r2SCAN+rVV10 gives GdCsPo$_{2}$ (R$\bar{3}$m, #166) a formation enthalpy of -1.38 eV atom⁻¹.
r2SCAN meta-GGA predicts that NpBiN (P4/nmm, #129) has a formation enthalpy of -1.09 eV atom⁻¹.
r2SCAN meta-GGA gives quadruple perovskite strontium copper titanate a formation enthalpy of -2.57 eV atom⁻¹.
r2SCAN+rVV10 predicts that CdHg$_{2}$TeSe$_{2}$ (Cmc2$_{1}$, #36) has a formation enthalpy of -0.34 eV atom⁻¹.